{"formula": "calcium tin oxide (CaSnO3)", "sg": "No. 99", "xc": "PBE+D3(BJ)", "remark": "doubtful: it includes the strain energy of another functional's geometry", "energy of formation [eV/atom]": -2.19}
{"formula": "GaVGe2", "sg": "R3m", "xc": "LDA", "density of states within about 0.2 eV of the Fermi level [states/eV per atom]": 0.692, "mean Fermi velocity [10⁵ m/s]": 4.377}
{"formula": "tantalum niobium carbide (Ta2NbC3)", "sg": "No. 164", "xc": "PBE", "lattice constant a [Å]": 3.166, "lattice constant c [Å]": 7.763, "density [g/cm³]": 12.09, "mean distance to the nearest neighbour [Å]": 2.232}
{"formula": "molybdenum tungsten telluride (MoWTe4)", "sg": "No. 187", "xc": "optB86b-vdW", "remark": "doubtful", "hole mass (harmonic mean over directions) [m_e]": 1.406}